Calculated properties

According to r2SCAN, YIn(BO3)2 (R-3) has a B_0 of 160 GPa.